Simulation summary

HSE06+D3 run on C8H10ClNO in P-1, No. 2 (remark: doubtful) finished: mh* (harmonic average over directions) = 2.313 m₀